Simulation summary

1. Li2VI4 in Cmmm: r2SCAN with spin–orbit coupling V orbital moment for magnetization along the c axis 0.019 μB
2. MnNb4S8 in P63/mmc: r2SCAN with spin–orbit coupling Mn orbital moment for magnetization along the c axis 0.006 μB, μ_orb of Mn (spins ∥ a) 0.011 μB